When oxygen vacancy near the Al2O3/In0.5Ga0.5As(110) interface (2.5 Å into the amorphous Al2O3 from interface 2, the lower (110) face of In0.5Ga0.5As against Al2O3, at a site bonded to 3 Al) is calculated with HISS (remark: one site in one model; includes a wider rearrangement of the stack; not converged with the cell's size; a lower structure may be missing; the same calculation in HSE06 missed its lab check), the transition level above valence band of In0.5Ga0.5As (+2/0) is 0.26 eV. We ran TASK on a vacant As site close to the coherent, pseudomorphic In0.5Al0.5As/In0.5Ga0.5As(001) interface (depth in In0.5Ga0.5As = 6.6 Å relative to interface 1, first-shell neighbours 2×Ga, 2×In) (remark: one site in one model; one charge is only metastable; the same calculation in HSE06 missed its lab check) and found that its transition level above valence band of In0.5Ga0.5As (+3/+2) is -0.27 eV, its transition level above valence band of In0.5Ga0.5As (+3/+1) is -0.52 eV and its transition level above valence band of In0.5Ga0.5As (+2/+1) is -0.78 eV.